r2SCAN gives Y3Fe2Hg (P4/mmm) (remark: not the ground state; doubtful: it relaxed to a cell whose proportions differ from the given one's by over 8%) a lowest optical phonon at the zone centre (negative if imaginary) of 48.99 cm⁻¹.
PBEsol predicts that TiRhPt (Imm2) (remark: without LO-TO splitting) has a top optical phonon of 211 cm-1.
r2SCAN+SOC gives GePb10C (P3m1) an energy of formation of 0.48 eV/atom.
HSE06 predicts that SrMg2Y (Fm-3m) has an energy of formation of -0.03 eV/atom.
WC+SOC predicts that SrMg2La (P4/mmm) (remark: doubtful) has a mean Fermi velocity of 2.722 10⁵ m/s.
r2SCAN gives KGaS2 (C2/c) an energy of formation of -1.21 eV/atom.
MACE-MPA-0 (machine-learned potential) gives BaSrAuAs (F-43m) a volume of 30.7 Å³/atom.
r2SCAN gives Ca2NiPd (Fm-3m) a lowest optical phonon at the zone centre (negative if imaginary) of 80.85 cm⁻¹.
vdW-DF2 predicts that ScAl3N4 (P3m1) (-0.5% biaxial strain in the (0001) plane) has a volume of 11.9 Å³/atom.
HSE03 predicts that PtCoZnGa (F-43m) (remark: not the ground state) has a volume of 13.9 Å³/atom.
LDA gives Zr3NbCN3 (Amm2) (remark: doubtful: it includes the strain energy of another functional's geometry) an energy of formation of -1.71 eV/atom.
rVV10 predicts that SrOBr (C2/m) (at 6 GPa) has a volume of 20.1 Å³/atom.